First-principles data

The oxygen-titanium pair (O_C–Ti_Si) in 4H-SiC (4H polytype, charge -1, spin 1/2, on the hexagonal site of C and the quasi-cubic site of Si, about Cs symmetry, nucleus: Si with 4 C at 1.84 to 1.91 Å, 3.34 Å from the atom with the most spin, mean of 2 alike) was studied in DD-PBE0 on HSE06 geometries (remark: the isotropic part lacks core polarization), where its isotropic hyperfine constant a(²⁹Si) equals -16.5 MHz and its anisotropic ²⁹Si hyperfine constant b (A∥ = a + 2b) equals -0.55 MHz.